In3PAsSb [P3m1] was studied in r2SCAN0, where its calculated electronic band gap equals 0.82 eV.
CuGaSe2 [P3m1, no. 156] was studied in DFT-PBE, where its enthalpy of formation equals -0.40 eV/atom. In the lab, CuGaSe2 (I-42d) shows a formation enthalpy of -316.6 kJ/mol.
Within DFT-PBEsol, InScN2 [P3m1, no. 156] (on the lattice of InGaN2) is found to have a calculated lowest direct band-gap energy E_dir of 0.574 eV.
Within SCAN, BaNbAsO6 [P312, no. 149] is found to have an enthalpy of formation of -2.46 eV/atom.
Within SevenNet-l3i5 (machine-learned potential), InAlN2 [Pmn2_1, no. 31] (on the lattice of GaAlN2) is found to have a minimum optical phonon frequency ω_min at the Γ point (imaginary modes negative) of 89.53 cm^-1.
A 2D sheet of InSe was studied in revPBE+D3(BJ), where its EA equals 3.53 eV.
AgCuO [Cmme, no. 67] (+1% uniaxial strain along [001]) was studied in DFT-PBEsol (remark: doubtful), where its unit-cell edge length b equals 7.518 Å and its length of lattice vector c equals 3.957 Å.
CdZnSe2 [P6_3mc, no. 186] (+3% biaxial strain in the (0001) plane) was studied in DFT-PBEsol, where its strain along the (0001) plane normal equals -2.167 %.